First-principles data

* film of TaN (10-11) [P-62m] on Ba3GeO (010) [Pnma]: r2SCAN+rVV10 with HSE06 band edges (remark: this method failed a lab check: a barrier's change between two metals on one substrate) φ_Bn 0.65 eV, φ_Bp -0.07 eV